formula & case & functional & remark & result \\
\hline
isolated neutral Fe–Ge atom pair & ΔE = E$_{pair}$ − ΣE_atom, lowest electronic state identified & scalar-relativistic MP2 & not checked against measurements & interaction energy (1 Å apart) 96.82 eV; interaction energy (1.3 Å apart) 20.98 eV; interaction energy (1.8 Å apart) 1.077 eV; interaction energy (2 Å apart) -0.403 eV \\
isolated neutral Be–Pt atom pair & ΔE = E$_{pair}$ − ΣE_atom, lowest electronic state identified & scalar-relativistic LDA & not checked against measurements & interaction energy (0.15 Å apart) 9049.6 eV; interaction energy (0.2 Å apart) 4994.0 eV; interaction energy (0.25 Å apart) 3056.9 eV; interaction energy (0.3 Å apart) 2006.2 eV; interaction energy (0.35 Å apart) 1366.8 eV; interaction energy (0.4 Å apart) 953.5 eV \\
isolated neutral B–P atom pair & ΔE = E$_{pair}$ − ΣE_atom, lowest electronic state identified & scalar-relativistic MP2 & not checked against measurements & interaction energy (0.07 Å apart) 9752.6 eV; interaction energy (0.1 Å apart) 5797.4 eV; interaction energy (0.125 Å apart) 4077.6 eV; interaction energy (0.2 Å apart) 1838.6 eV; interaction energy (0.25 Å apart) 1218.9 eV; interaction energy (0.3 Å apart) 837.7 eV \\
isolated neutral Co–Pt atom pair & ΔE = E$_{pair}$ − ΣE_atom, lowest electronic state identified & scalar-relativistic ωB97M-V & not checked against measurements & interaction energy (0.8 Å apart) 420.7 eV; interaction energy (0.9 Å apart) 247.0 eV \\
isolated neutral Ga–Sr atom pair & ΔE = E$_{pair}$ − ΣE_atom, lowest electronic state identified & scalar-relativistic PBE0 & not checked against measurements & interaction energy (2 Å apart) 3.706 eV; interaction energy (2.2 Å apart) 1.582 eV; interaction energy (2.4 Å apart) 0.454 eV; interaction energy (2.6 Å apart) -0.071 eV \\
isolated neutral Be–Sc atom pair & ΔE = E$_{pair}$ − ΣE_atom, lowest electronic state identified & scalar-relativistic Hartree-Fock & not checked against measurements & interaction energy (1.3 Å apart) 9.498 eV; interaction energy (1.4 Å apart) 7.380 eV; interaction energy (1.5 Å apart) 5.494 eV; interaction energy (1.6 Å apart) 4.156 eV; interaction energy (1.8 Å apart) 2.530 eV; interaction energy (2 Å apart) 1.415 eV \\
an isolated pair of neutral Li and Cs atoms & lowest electronic state found, relative to the separate atoms & scalar-relativistic MP2 & not checked against measurements & interaction energy (0.1 Å apart) 10934.1 eV; interaction energy (0.125 Å apart) 7570.4 eV; interaction energy (0.15 Å apart) 5544.1 eV; interaction energy (0.2 Å apart) 3285.6 eV; interaction energy (0.25 Å apart) 2081.2 eV; interaction energy (0.3 Å apart) 1383.3 eV \\
isolated neutral N–O atom pair & ΔE = E$_{pair}$ − ΣE_atom, lowest electronic state identified & scalar-relativistic MP2 & not checked against measurements & interaction energy (0.05 Å apart) 11574.8 eV; interaction energy (0.07 Å apart) 7408.8 eV; interaction energy (0.1 Å apart) 4439.1 eV; interaction energy (0.125 Å apart) 3123.1 eV; interaction energy (0.15 Å apart) 2290.2 eV; interaction energy (0.2 Å apart) 1344.7 eV \\
isolated neutral Mo–Os atom pair & ΔE = E$_{pair}$ − ΣE_atom, lowest electronic state identified & scalar-relativistic r2SCAN & not checked against measurements & interaction energy (0.35 Å apart) 10659.8 eV; interaction energy (0.4 Å apart) 7309.5 eV; interaction energy (0.45 Å apart) 5098.7 eV; interaction energy (0.5 Å apart) 3597.2 eV; interaction energy (0.6 Å apart) 1924.1 eV; interaction energy (0.7 Å apart) 1103.2 eV \\
an isolated pair of neutral Rh atoms & lowest electronic state found, relative to the separate atoms & scalar-relativistic LDA & not checked against measurements & interaction energy (0.8 Å apart) 544.2 eV; interaction energy (0.9 Å apart) 316.8 eV; interaction energy (1 Å apart) 188.4 eV; interaction energy (1.1 Å apart) 113.1 eV; interaction energy (1.2 Å apart) 67.70 eV; interaction energy (1.3 Å apart) 39.81 eV \\
an isolated pair of neutral Lu and Pt atoms & lowest electronic state found, relative to the separate atoms & scalar-relativistic ωB97M-V & not checked against measurements & interaction energy (0.45 Å apart) 7340.9 eV; interaction energy (0.5 Å apart) 5161.2 eV; interaction energy (0.6 Å apart) 2610.4 eV; interaction energy (0.7 Å apart) 1413.6 eV; interaction energy (0.8 Å apart) 800.5 eV; interaction energy (0.9 Å apart) 465.5 eV \\
isolated neutral Sn–Ir atom pair & ΔE = E$_{pair}$ − ΣE_atom, lowest electronic state identified & scalar-relativistic PBE0 & not checked against measurements & interaction energy (0.4 Å apart) 8394.4 eV; interaction energy (0.45 Å apart) 5828.2 eV; interaction energy (0.5 Å apart) 4180.3 eV; interaction energy (0.6 Å apart) 2305.7 eV; interaction energy (0.7 Å apart) 1323.1 eV; interaction energy (0.8 Å apart) 779.4 eV \\